Crystal	Case	Functional	Remark	Stepwise reaction energy per added molecule for a coverage increase from 0 to 0.8 molecules/nm² [eV]	Stepwise reaction energy per added molecule for a coverage increase from 0.8 to 1.6 molecules/nm² [eV]	Stepwise reaction energy per added molecule for a coverage increase from 1.6 to 2.4 molecules/nm² [eV]	Stepwise reaction energy per added molecule for a coverage increase from 2.4 to 3.1 molecules/nm² [eV]	Stepwise reaction energy per added molecule for a coverage increase from 3.1 to 3.9 molecules/nm² [eV]
amorphous Ta2O5 surface with an OH density of 4.7 nm⁻²	inhibitor layer of 3-hexyne (bound by hexyne + H* → C6H11*), 1.27 nm² cell	HSE06-D3(BJ)//r2SCAN+rVV10	r2SCAN+rVV10 missed its lab check on layers' densities and losses; one patch of a glass that a learned potential made; the slab has a lower form; this layer may not form	-2.18	-2.02	-1.83	-1.93	-1.28